{"compound": "interstitial O in amorphous In-Ga-Zn-O with an In:Ga:Zn atomic ratio of 3:2:1", "system": "at a site where it sits at charge 0 as a peroxide ion, one O bonded to In at 2.11, 2.34 and 2.56 Å, the other O to In at 2.17, 2.26 and 2.31 Å", "method": "HSE06 (relaxed in HSE06)", "remark": "a learned potential made the glass; not checked against measurements, and a related check on crystals missed; one site in one model; a lower form exists; includes a lasting rearrangement of the glass", "(2-/-) defect level below the bottom of the conduction band [eV]": 1.22, "(2-/0) defect level above the top of the valence band [eV]": 1.61, "(2-/-) defect level above the top of the valence band [eV]": 1.37}
{"compound": "interstitial O in amorphous InGaZnO4", "system": "at a site where it rests at charge 0 as a peroxide ion, with O bonded to Ga at 1.88 Å, Zn at 2.07 Å, and O bonded to Zn at 2.00 Å, Zn at 2.22 Å", "method": "r2SCAN", "remark": "a learned potential made the glass; not checked against measurements, and a related check on crystals missed; a single hole may be bound too weakly; one site in one model; includes a lasting rearrangement of the glass; a lower form of another sort isn't counted", "(-/0) defect level below the bottom of the conduction band [eV]": 0.88, "(-/0) defect level above the top of the valence band [eV]": 0.56, "(2-/-) defect level above the top of the valence band [eV]": 0.29}
{"compound": "H_i defect in amorphous In-Hf oxide, cation ratio In:Hf = 5:1", "system": "mean across sites", "method": "HISS", "remark": "a learned potential made the glass; not checked against measurements", "thermodynamic transition level (+1/-1) below E_C (only the hydride considered at q = -1) [eV]": -0.53}
{"compound": "ferroelectric LiNbO3", "space_group": "R3c", "system": "interstitial H", "method": "HSE06", "remark": "a lower state may be missing; the host's gap is unsure; not checked against measurements", "(0/+) defect level below the bottom of the conduction band [eV]": 0.62}
{"compound": "O_i defect in amorphous Ga-Zn oxide, cation ratio Ga:Zn = 1:5", "system": "at a site where it rests at charge 0 as a peroxide ion, with O bonded to Ga at 1.93 Å, Zn at 2.03 Å, Zn at 2.18 Å, and O bonded to Zn at 2.07 Å, Ga at 2.25 Å", "method": "HSE06", "remark": "a learned potential made the glass; not checked against measurements, and a related check on crystals missed; a single hole may be bound too weakly; one site in one model; includes a lasting rearrangement of the glass", "(2-/-) defect level below the bottom of the conduction band [eV]": 1.51, "(2-/-) defect level above the top of the valence band [eV]": 1.02}
{"compound": "2H-MoS2", "system": "Mg dopant on a Mo site", "method": "HSE06", "remark": "the carriers may be the host's own", "(2-/-) defect level below the bottom of the conduction band [eV]": 0.47}
{"compound": "interstitial O in amorphous In-Ga-Zn-O with an In:Ga:Zn atomic ratio of 1:2:1", "system": "at a site where it rests at charge 0 as a peroxide ion, with O bonded to Ga at 1.91 Å, Zn at 1.94 Å, and O bonded to Ga at 1.87 Å", "method": "HSE06 (relaxed in HSE06)", "remark": "a learned potential made the glass; not checked against measurements, and a related check on crystals missed; one site in one model; includes a lasting rearrangement of the glass", "(2-/-) defect level below the bottom of the conduction band [eV]": 1.45, "(2-/0) defect level above the top of the valence band [eV]": 1.59, "(2-/-) defect level above the top of the valence band [eV]": 1.37}
{"compound": "Zr on B's site in free-standing monolayer h-BN", "method": "r²SCAN+rVV10 + SOC", "remark": "the electrons may not be bound; the conduction band edge is a weakly bound state; such values missed their lab check", "(-/0) defect level below the bottom of the conduction band [eV]": 0.37}
{"compound": "F on O's site in amorphous Ga-Zn oxide (Ga:Zn = 1:1)", "system": "mean over 3 sites with 1 Ga + 3 Zn around the replaced O", "method": "HSE06", "remark": "a learned potential made the glass; not checked against measurements; some of its traps are shallow in r2SCAN, and may ionise in a larger cell", "(-/+) defect level below the bottom of the conduction band [eV]": -0.31}
{"compound": "V_O in a-Al-Sn-Zn-O (Al:Sn:Zn = 1:2:4)", "system": "mean across sites", "method": "DD-PBE0", "remark": "a learned potential made the glass; not checked against measurements", "(0/2+) defect level below the bottom of the conduction band [eV]": 0.73, "(+2/0) charge transition level below the conduction band minimum, after any downhill hop in each charge state [eV]": 0.60, "+2/0 transition level below the conduction band, with both charges kept at one site [eV]": 0.80}
{"compound": "interstitial H in amorphous In-Al-Zn-O with an In:Al:Zn atomic ratio of 3:1:2", "system": "sample mean", "method": "DD-PBE0", "remark": "a learned potential made the glass; not checked against measurements; some of its traps are shallow in r2SCAN, and may ionise in a larger cell", "depth of the thermodynamic transition level ε(+1/-1) below the CBM, using the most stable site for each charge [eV]": -0.19}
{"compound": "N_O defect in a-In-Zn-O (In/Zn = 1/5)", "system": "O site originally coordinated by two Zn at 2.08 and 2.08 Å and two In at 2.20 and 2.31 Å", "method": "r2SCAN", "remark": "a learned potential made the glass; not checked against measurements, and a related check on crystals missed; a single hole may be bound too weakly; one site in one model; includes a lasting rearrangement of the glass", "(0/+) defect level below the bottom of the conduction band [eV]": 0.43, "(0/+) defect level above the top of the valence band [eV]": 0.53}
{"compound": "F_O defect in a-Ga-Zn-O (Ga/Zn = 5/1)", "system": "O site originally coordinated by two Ga at 1.90 and 1.92 Å and two Zn at 2.01 and 2.12 Å", "method": "r2SCAN", "remark": "a learned potential made the glass; not checked against measurements; one site in one model; one of its charges may have a lower form; includes a lasting rearrangement of the glass", "(-/+) defect level below the bottom of the conduction band [eV]": -0.60}
{"compound": "an interstitial O2 molecule in amorphous In-Ga oxide (In:Ga = 1:5)", "system": "at a site beside a void where it rests at charge 0 as a triplet O2 molecule, with O bonded to no metal, and O bonded to no metal", "method": "HSE06 (relaxed in HSE06)", "remark": "a learned potential made the glass; not checked against measurements, and a related check on crystals missed; one site in one model", "(2-/0) defect level below the bottom of the conduction band [eV]": 0.95, "(-/0) defect level below the bottom of the conduction band [eV]": 1.22, "(2-/-) defect level below the bottom of the conduction band [eV]": 0.69}
{"compound": "O_i defect in amorphous In-Ga oxide, cation ratio In:Ga = 1:1", "system": "where at net charge 0 the defect is a peroxide dumbbell, its two O ends bound to In at 2.26/2.31/2.41 Å and 2.16/2.30 Å respectively", "method": "r2SCAN", "remark": "a learned potential made the glass; not checked against measurements, and a related check on crystals missed; a single hole may be bound too weakly; one site in one model; a lower form of another sort isn't counted", "(-/0) defect level below the bottom of the conduction band [eV]": 0.75, "(2-/-) defect level below the bottom of the conduction band [eV]": 1.23, "(-/0) defect level above the top of the valence band [eV]": 0.72, "(2-/-) defect level above the top of the valence band [eV]": 0.25}
{"compound": "N_O defect in a-In-Zn-O (In/Zn = 1/2)", "system": "O site coordinated by two Zn (2.00, 2.09 Å) and two In (2.08, 2.09 Å) in the pristine host", "method": "HSE06 (relaxed in HSE06)", "remark": "a learned potential made the glass; not checked against measurements, and a related check on crystals missed; one site in one model; may include the glass's own relaxation; includes a lasting rearrangement of the glass", "(0/+) defect level below the bottom of the conduction band [eV]": -0.31, "(0/+) defect level above the top of the valence band [eV]": 2.45}
{"compound": "CuAu-ordered GaAlAs2", "space_group": "P-4m2", "system": "Sb on Al's site, an ordered alloy", "method": "DD-RSH-CAM", "remark": "a charge may not be stable", "(-/0) defect level below the bottom of the conduction band [eV]": 0.01}
{"compound": "V_O in a-In-Sn-Zn-O (In:Sn:Zn = 3:1:2)", "system": "mean across sites", "method": "HSE06 (relaxed in HSE06)", "remark": "a learned potential made the glass; not checked against measurements; the RPA puts such levels lower in energy; some of its traps are shallow in r2SCAN, and may ionise in a larger cell; leaves out sites that trap nothing; at some sites another trap is over 1 eV lower", "(0/2+) defect level below the bottom of the conduction band [eV]": -0.47, "(+2/0) charge transition level below the conduction band minimum, after any downhill hop in each charge state [eV]": -0.54}
{"compound": "O_i defect in amorphous In-Ga oxide, cation ratio In:Ga = 1:2", "system": "where the defect of charge 0 is a peroxide species, first O coordinated to Ga at 1.95 Å and In at 2.18 Å, second to In at 2.14 and 2.15 Å", "method": "HSE06 (relaxed in HSE06)", "remark": "a learned potential made the glass; not checked against measurements, and a related check on crystals missed; the RPA puts such levels lower in energy; one site in one model; includes a lasting rearrangement of the glass", "(2-/0) defect level below the bottom of the conduction band [eV]": 1.06}
{"compound": "V_O in a-In-Ga-Zn-O (In:Ga:Zn = 4:1:1)", "system": "174-atom supercell, sample 3", "method": "HISS", "remark": "a learned potential made the glass; not checked against measurements", "depth of the thermodynamic transition level ε(+2/0) below the CBM, using the most stable site for each charge [eV]": -0.18}
{"compound": "interstitial H in amorphous In-Sn-Zn-O with an In:Sn:Zn atomic ratio of 4:1:1", "system": "sample mean", "method": "DD-PBE0", "remark": "a learned potential made the glass; not checked against measurements", "(+1/-1) transition level below the conduction band minimum (most stable site for each charge state, hydride only for charge -1) [eV]": -1.06}
{"compound": "interstitial H in amorphous In-Hf-Zn-O with an In:Hf:Zn atomic ratio of 3:1:2", "system": "145-atom supercell, sample 5", "method": "r2SCAN", "remark": "a learned potential made the glass; not checked against measurements; the RPA puts such levels lower in energy", "(+1/-1) transition level below the conduction band minimum (most stable site for each charge state, hydride only for charge -1) [eV]": -0.78, "depth of the thermodynamic transition level ε(+1/-1) below the CBM, using the most stable site for each charge [eV]": -0.39}
{"compound": "Cl on O's site in amorphous Ga-Zn oxide (Ga:Zn = 1:2)", "system": "at an O site originally bonded to Ga at 1.86 Å, Ga at 1.88 Å, Zn at 1.96 Å", "method": "HISS", "remark": "a learned potential made the glass; not checked against measurements; one site in one model; includes a lasting rearrangement of the glass", "(-/+) defect level below the bottom of the conduction band [eV]": -0.03}
{"compound": "O_i defect in amorphous In-Ga oxide, cation ratio In:Ga = 3:1", "system": "site hosting a peroxo group at defect charge 0, one O having In neighbors at 2.11 and 2.13 Å, its partner In at 2.12 Å and Ga at 2.14 Å", "method": "DD-PBE0", "remark": "a learned potential made the glass; not checked against measurements, and a related check on crystals missed; a single hole may be bound too weakly; one site in one model; includes a lasting rearrangement of the glass", "(-/0) defect level below the bottom of the conduction band [eV]": 0.94, "(2-/-) defect level below the bottom of the conduction band [eV]": 1.35, "(-/0) defect level above the top of the valence band [eV]": 2.05, "(2-/-) defect level above the top of the valence band [eV]": 1.64}